Computed values

| Compound | Symmetry | Functional | Result |
|---|---|---|---|
| Fr2CuNbS4 | Fddd | r2SCAN+rVV10 | mean Bader charge (Fr) 0.84 e; mean Bader charge (Cu) 0.47 e; mean Bader charge (Nb) 1.86 e; mean Bader charge (S) -1.00 e |
| tetragonal Hf4Ir3Zn | I4/mmm | r²SCAN | mean Bader charge (Hf) 1.70 e; mean Bader charge (Ir) -2.15 e; mean Bader charge (Zn) -0.36 e |
| tetragonal Ni6SnS2 | I4mm | r²SCAN | mean Bader charge (Ni) 0.12 e; mean Bader charge (Sn) 0.56 e; mean Bader charge (S) -0.64 e |
| monoclinic Pb2YbSbO6 | C2/m | r²SCAN | mean Bader charge (Pb) 1.39 e; mean Bader charge (Yb) 2.17 e; mean Bader charge (Sb) 3.07 e; mean Bader charge (O) -1.34 e |
| ScZrZn6 | Amm2 | r²SCAN | mean Bader charge (Sc) 1.48 e; mean Bader charge (Zr) 1.36 e; mean Bader charge (Zn) -0.47 e |
| orthorhombic Ta12Sn3Sb | Pmmm | r²SCAN | mean Bader charge (Ta) 0.31 e; mean Bader charge (Sn) -0.87 e; mean Bader charge (Sb) -1.10 e |
| Mg2Pt3O8 | R-3m | r²SCAN | mean Bader charge (Mg) 1.77 e; mean Bader charge (Pt) 1.59 e; mean Bader charge (O) -1.04 e |
| monoclinic TaVO5 | P21/c | r²SCAN | mean Bader charge (Ta) 3.11 e; mean Bader charge (V) 2.33 e; mean Bader charge (O) -1.09 e |
| orthorhombic Nb3Mo2Fe | Cmmm | r²SCAN | mean Bader charge (Nb) 0.63 e; mean Bader charge (Mo) -0.62 e; mean Bader charge (Fe) -0.64 e |
| Li2FePuO6 | R3 | r2SCAN+U | mean Bader charge (Li) 0.91 e; mean Bader charge (Fe) 1.98 e; mean Bader charge (Pu) 2.76 e; mean Bader charge (O) -1.09 e |
| rhombohedral Na4Ac3SbS8 | R-3m | r2SCAN+rVV10 | mean Bader charge (Na) 0.86 e; mean Bader charge (Ac) 2.03 e; mean Bader charge (Sb) 1.28 e; mean Bader charge (S) -1.36 e |
| Ba2BiSe4 | Pbam | r2SCAN+rVV10 | mean Bader charge (Ba) 1.43 e; mean Bader charge (Bi) 1.17 e; mean Bader charge (Se) -1.01 e |
| orthorhombic Ca3MoN4 | Pnma | r²SCAN | mean Bader charge (Ca) 1.47 e; mean Bader charge (Mo) 2.12 e; mean Bader charge (N) -1.63 e |
| orthorhombic NaAgSnI4 | Imma | r2SCAN+rVV10 | mean Bader charge (Na) 0.86 e; mean Bader charge (Ag) 0.37 e; mean Bader charge (Sn) 0.98 e; mean Bader charge (I) -0.55 e |
| orthorhombic (NO2)OsF6 | Cmmm | r2SCAN+rVV10 | mean Bader charge (Os) 2.76 e; mean Bader charge (N) 1.07 e; mean Bader charge (O) -0.08 e; mean Bader charge (F) -0.61 e |
| tetragonal La2Ir3AgGa4 | P-4m2 | r²SCAN | mean Bader charge (La) 1.64 e; mean Bader charge (Ir) -1.41 e; mean Bader charge (Ag) -0.36 e; mean Bader charge (Ga) 0.33 e |
| orthorhombic TlAgPuTe3 | Cmcm | r2SCAN+rVV10 | mean Bader charge (Tl) 0.52 e; mean Bader charge (Ag) 0.01 e; mean Bader charge (Pu) 1.59 e; mean Bader charge (Te) -0.71 e |
| triclinic C17H13NO3 | P-1 | r2SCAN+rVV10 | mean Bader charge (C) 0.23 e; mean Bader charge (H) 0.08 e; mean Bader charge (O) -1.20 e; mean Bader charge (N) -1.29 e |
| orthorhombic Sc4ZrIn | Pmmm | r²SCAN | mean Bader charge (Sc) 0.96 e; mean Bader charge (Zr) -1.94 e; mean Bader charge (In) -1.90 e |
| Cs2PbZnBr6 | Fm-3m | r2SCAN+rVV10 | mean Bader charge (Cs) 0.87 e; mean Bader charge (Pb) 1.20 e; mean Bader charge (Zn) 1.10 e; mean Bader charge (Br) -0.67 e |
| tetragonal LaSc2Rh | P4/mmm | r²SCAN | mean Bader charge (La) -0.20 e; mean Bader charge (Sc) 1.23 e; mean Bader charge (Rh) -2.25 e |
| tetragonal VCoRh2 | P4/mmm | r²SCAN | mean Bader charge (V) 1.23 e; mean Bader charge (Co) 0.14 e; mean Bader charge (Rh) -0.68 e |
| PtSi | Cmcm | r²SCAN | mean Bader charge (Pt) -1.45 e; mean Bader charge (Si) 1.45 e |
| Na4ThMo4O16 | I41/a | r²SCAN | mean Bader charge (Na) 0.90 e; mean Bader charge (Th) 2.90 e; mean Bader charge (Mo) 2.73 e; mean Bader charge (O) -1.09 e |